Computed values

Compound, Space group, Case, Functional, Remark, "E_site (cubic stacking, 0.9 Å from the fault midplane toward the anion face) [eV]", "E_site at d = 1.6 Å from the fault center (cation-face side, cubic layer) [eV]"
SiC, #186, "Te on Si's site at the double Shockley stacking fault (6,2) on (0001), 4H, Zhdanov symbol read toward the Si-face, q = 0, referenced to its hexagonal site in bulk", PBEsol on rescaled r²SCAN geometries (VASP), not checked against measurements; the charge may not stay on the guest; a lower structure may be missing, -0.719, -0.688